Calculated properties

[DFT (LDA)] Al2InGa3Sb6 (0 1 0) surface in Cm, #8, 6.6 Å thick film (remark: doubtful: it includes the strain energy of another functional's geometry): surface energy = 0.68 J/m²
[DFT (PBEsol)] Hf2TiSnS8, isolated sheet: a = 3.556 angstrom, unit-cell parameter b = 12.40 angstrom, average nearest-neighbor distance = 2.482 angstrom, out-of-plane distance between the outermost atoms = 3.107 angstrom, mean nearest-neighbour (NN) distance of hafnium for a coordination number of 6 = 2.530 angstrom